r2SCAN+SOC predicts that AlCuIrHf (F-43m) has a calculated bandgap energy of 0.00 eV.

DFT-PBEsol gives NaPrS2 (Fddd) an average volume per atom of 23.4 A^3/atom.